Calculated properties

Compound	Space group	Functional	Result
Au2SiSb	R3m, rhombohedral	DFT-PBEsol	orientation-averaged ρλ product 9.307 10⁻¹⁶ Ω m²; ρ_0λ within the basal plane 8.856 10⁻¹⁶ Ω m²; ρ_0λ along c 10.36 10⁻¹⁶ Ω m²; ν_VRH 0.439; polycrystalline longitudinal elastic wave velocity v_l 3.301 km s⁻¹; S-wave velocity of the polycrystalline material 1.092 km s⁻¹
ScPtCd	I4mm	DFT-PBEsol	orientation-averaged ρλ product 19.56 10⁻¹⁶ Ω m²; ρ_0λ within the basal plane 15.52 10⁻¹⁶ Ω m²; ρ_0λ along c 40.85 10⁻¹⁶ Ω m²; ν_VRH 0.326
HfZrMoPd	P4mm	DFT-PBEsol	orientation-averaged ρλ product 12.64 10⁻¹⁶ Ω m²; ρ_0λ within the basal plane 11.30 10⁻¹⁶ Ω m²; ρ_0λ along c 16.53 10⁻¹⁶ Ω m²; ν_VRH 0.343; polycrystalline longitudinal elastic wave velocity v_l 4.668 km s⁻¹; S-wave velocity of the polycrystalline material 2.280 km s⁻¹
LaNiZnSi	R3m	DFT-PBEsol	orientation-averaged ρλ product 13.85 10⁻¹⁶ Ω m²; ρ_0λ within the basal plane 12.95 10⁻¹⁶ Ω m²; ρ_0λ along c 16.09 10⁻¹⁶ Ω m²; ν_VRH 0.310; polycrystalline longitudinal elastic wave velocity v_l 4.765 km s⁻¹; S-wave velocity of the polycrystalline material 2.501 km s⁻¹
MgAuZn2	I4/mmm, tetragonal	DFT-PBEsol	orientation-averaged ρλ product 13.14 10⁻¹⁶ Ω m²; ρ_0λ within the basal plane 11.83 10⁻¹⁶ Ω m²; ρ_0λ along c 16.90 10⁻¹⁶ Ω m²; ν_VRH 0.337; polycrystalline longitudinal elastic wave velocity v_l 3.897 km s⁻¹; S-wave velocity of the polycrystalline material 1.935 km s⁻¹
NbRh2Zn	P4/mmm, tetragonal	DFT-PBEsol	orientation-averaged ρλ product 6.395 10⁻¹⁶ Ω m²; ρ_0λ within the basal plane 6.325 10⁻¹⁶ Ω m²; ρ_0λ along c 6.541 10⁻¹⁶ Ω m²; ν_VRH 0.356; polycrystalline longitudinal elastic wave velocity v_l 5.394 km s⁻¹; S-wave velocity of the polycrystalline material 2.549 km s⁻¹
HfZnNi	I4mm	DFT-PBEsol	orientation-averaged ρλ product 17.87 10⁻¹⁶ Ω m²; ρ_0λ within the basal plane 15.62 10⁻¹⁶ Ω m²; ρ_0λ along c 25.12 10⁻¹⁶ Ω m²; ν_VRH 0.380; polycrystalline longitudinal elastic wave velocity v_l 4.190 km s⁻¹; S-wave velocity of the polycrystalline material 1.843 km s⁻¹
LaCo2GeP	I4mm	DFT (r2SCAN)	orientation-averaged ρλ product 14.73 10⁻¹⁶ Ω m²; ρ_0λ within the basal plane 17.91 10⁻¹⁶ Ω m²; ρ_0λ along c 10.87 10⁻¹⁶ Ω m²
Sc2AgC	R-3m, rhombohedral	DFT-PBEsol	orientation-averaged ρλ product 11.45 10⁻¹⁶ Ω m²; ρ_0λ within the basal plane 10.15 10⁻¹⁶ Ω m²; ρ_0λ along c 15.38 10⁻¹⁶ Ω m²; ν_VRH 0.310; polycrystalline longitudinal elastic wave velocity v_l 5.316 km s⁻¹; S-wave velocity of the polycrystalline material 2.788 km s⁻¹
ZrRh2Pd	P4/mmm, tetragonal	DFT-PBEsol	orientation-averaged ρλ product 7.989 10⁻¹⁶ Ω m²; ρ_0λ within the basal plane 7.692 10⁻¹⁶ Ω m²; ρ_0λ along c 8.657 10⁻¹⁶ Ω m²; ν_VRH 0.286; polycrystalline longitudinal elastic wave velocity v_l 5.795 km s⁻¹; S-wave velocity of the polycrystalline material 3.173 km s⁻¹
Y2AgGa	P4/mmm, tetragonal	DFT-PBEsol	orientation-averaged ρλ product 17.10 10⁻¹⁶ Ω m²; ρ_0λ within the basal plane 18.19 10⁻¹⁶ Ω m²; ρ_0λ along c 15.26 10⁻¹⁶ Ω m²; ν_VRH 0.299; polycrystalline longitudinal elastic wave velocity v_l 4.252 km s⁻¹; S-wave velocity of the polycrystalline material 2.275 km s⁻¹
VPdGa2	P4/mmm	DFT-PBEsol	orientation-averaged ρλ product 11.89 10⁻¹⁶ Ω m²; ρ_0λ within the basal plane 13.82 10⁻¹⁶ Ω m²; ρ_0λ along c 9.304 10⁻¹⁶ Ω m²; ν_VRH 0.351; polycrystalline longitudinal elastic wave velocity v_l 5.202 km s⁻¹; S-wave velocity of the polycrystalline material 2.489 km s⁻¹